Calculated properties

crystal	symmetry	system	functional	remark	result	observed
Ta2Si	I4/mcm	-	DFT (r2SCAN)	-	⟨ε<sub>2</sub>^inter⟩ (λ = 800–2500 nm) 31.8; average 700–1350 nm optical absorption per particle volume for a small spherical nanoparticle in water 5.3 μm² per μm³; average 400–700 nm optical absorption per particle volume for a small spherical nanoparticle in water 10.9 μm² per μm³	-
tetragonal intermetallic Rh<sub>3</sub>CuAl<sub>2</sub>(102) slab	P4/mmm, #123	-	DFT (r2SCAN)	-	E<sub>surf</sub> 2.4 J m-2	-
cubic silver selenide (AgSe<sub>2</sub>)	Pa-3, #205	(100) surface plane	r2SCAN+rVV10	-	work function 5.2 eV	-
cubic intermetallic Ti<sub>2</sub>NbZn	Fm-3m, #225	-	r2SCAN+rVV10	the magnetic order is undecided	max. atomic moment 0.19 μ_B; magnetisation μ<sub>0M</sub> 0.00 T; modulus of the electron spin polarization P(E<sub>F</sub>) 0.00 %; FM stabilisation energy against the most favourable competing order 0.0 meV per magnetic atom	-
SrZn2O3	Cmc21	-	HSE06 with spin-orbit coupling where it matters, averaged at 300 K, over all directions	-	avg. m<sub>h</sub>* at the HSE06 level 2.03 m0	-
Nb8Mo	Fmmm	-	r2SCAN+rVV10	-	calculated E<sub>g</sub> 0.0 eV	-
MgNiIr	P4322	-	DFT (r2SCAN)	-	B<sub>0</sub> 172 GPa	-
GaTiO3	P-31m	-	DFT (r2SCAN)	-	total magnetic moment per atom 0.0 Bohr magnetons per atom	-
2H-SiC	P6<sub>3</sub>mc, #186	-	an optimally tuned hybrid	-	calculated E<sub>g</sub> 3.5 eV	band gap 3.3 eV (2H, 298 K, indirect, approximate)
kesterite SnZnCu<sub>2</sub>Se<sub>4</sub>	I-4, #82	-	HSE06 with spin-orbit coupling where it matters, at 300 K	-	conduction-band DOS effective mass from HSE06 0.10 m0	-
tetragonal zinc beryllium sulfide (Zn<sub>3</sub>BeS<sub>4</sub>)	I-42m, #121	-	r2SCAN+rVV10	-	calculated E<sub>g</sub> 3.4 eV	-
hexagonal intermetallic AuIn	P6<sub>3</sub>/mmc, #194	-	DFT (r2SCAN)	-	ΔH<sub>f</sub> -0.3 eV atom⁻¹	AuIn (phase not stated): formation enthalpy -10.8 kcal/mol (298.15 K)
SrIn2Se4	Fddd	-	HSEsol	-	calculated E<sub>g</sub> 2.5 eV	-
orthorhombic yttrium niobium oxide (Y<sub>3</sub>NbO<sub>7</sub>)	C222<sub>1</sub>, #20	-	DD-r2SCANH with spin-orbit coupling	-	calculated E<sub>g</sub> 5.3 eV	-
cubic tungsten iron carbide (W<sub>3</sub>Fe<sub>3</sub>C)	Fd-3m, #227	-	DFT (r2SCAN)	-	rigidity modulus 132 GPa; Young's modulus E 339 GPa	-
orthorhombic BiGe<sub>4</sub>Te<sub>5</sub>	Immm, #71	-	DFT (r2SCAN)	-	mass density 6.73 g/cm³; energy above the convex hull of competing phases 146 meV atom⁻¹; crystal binding energy relative to isolated atoms 2.89 eV atom⁻¹; Fermi-level density of states 0.36 per eV per atom	-